According to r2SCAN on HSE06 geometries, a Ni_Zr center in monoclinic zirconia (charge +2, spin 1, about C1 symmetry, nucleus: Zr with 7 O at 2.03 to 2.38 Å, 2.38 Å from the atom with the most spin) (remark: hardly checked against measurements for such a metal; a lower, rearranged state exists; the isotropic part is numerically unsure by about 3 MHz; the isotropic part lacks core polarization; in a test radical the isotropic part was over 25% off the all-electron value) has an isotropic hyperfine parameter a for zirconium-91 of 8.16 MHz.